Calculated properties

## trigonal GeSi4H2 [P3m1]
HSE06 results
calculated minimum direct band gap: 1.41 eV
calculated band gap with SOC: 0.95 eV

## orthorhombic tungsten trioxide [Pnma]
HSE06+D3 results
calculated minimum direct band gap: 3.66 eV
calculated band gap with SOC: 2.69 eV
density: 7.70 g/cc
E_hull (compound itself excluded from the hull): 92 meV atom⁻¹
measured: WO3 (P21/c): smallest direct gap 3.5 eV (direct optical gap, photoelectrochemical), band gap 2.75 eV; WO3 (monoclinic, P21/c): density 7.2 g/cm³

## triclinic lithium teflate [P1]
HSE06 results
calculated minimum direct band gap: 4.78 eV
calculated band gap with SOC: 4.79 eV

## Th2N2Te [I4/mmm]
HSE06 results
calculated minimum direct band gap: 2.38 eV